First-principles data

| formula | symmetry | case | theory | near-Fermi-level density of states (DOS, window half-width ≈ 0.2 eV) [states/eV per atom] | energy relative to the unstrained structure [meV/atom] | mean in-plane normal stress in the tension-positive convention [GPa] |
|---|---|---|---|---|---|---|
| Ga5CoY | P4/mmm | +1.5% (001) biaxial strain | PBE | 0.313 | 3.793 | 2.442 |